hexagonal In2Ga3O7 [P6_3/mmc] was studied in r2SCAN, where its shear modulus μ equals 53 GPa and its elastic modulus (E) equals 139 GPa.

Within PBEsol, orthorhombic ZrNb2Be2Ge2 [Immm] is found to have a shear modulus μ of 113 GPa and an elastic modulus (E) of 277 GPa.

Within r²SCAN+rVV10, CsCuSe4 [P212121] is found to have a shear modulus μ of 7 GPa and an elastic modulus (E) of 19 GPa.

Within r2SCAN, LaRh3O6 [C2/m] is found to have a shear modulus μ of 62 GPa and an elastic modulus (E) of 162 GPa.

Within r2SCAN, orthorhombic BaRu2Si2 [Fddd] is found to have a shear modulus μ of 49 GPa and an elastic modulus (E) of 129 GPa.

Within r2SCAN, orthorhombic SrPb2Sn2 [Cmcm] is found to have a shear modulus μ of 16 GPa and an elastic modulus (E) of 43 GPa.

orthorhombic GaAl2As3 [Imm2] was studied in r2SCAN, where its shear modulus μ equals 46 GPa and its elastic modulus (E) equals 114 GPa.

orthorhombic Lu2PtC [Cmcm] was studied in r²SCAN+rVV10, where its shear modulus μ equals 50 GPa and its elastic modulus (E) equals 133 GPa.

Within r²SCAN+rVV10, cubic Cu3GeS4 [P-43m] is found to have a shear modulus μ of 34 GPa and an elastic modulus (E) of 91 GPa.

α-SrTa2O6 was studied in r2SCAN, where its shear modulus μ equals 82 GPa and its elastic modulus (E) equals 205 GPa.

Within r2SCAN, tetragonal Zn4SeS3 [I-42m] is found to have a shear modulus μ of 34 GPa and an elastic modulus (E) of 89 GPa.

Within r2SCAN, tetragonal CaLaC4 [P4/mmm] is found to have a shear modulus μ of 33 GPa and an elastic modulus (E) of 86 GPa.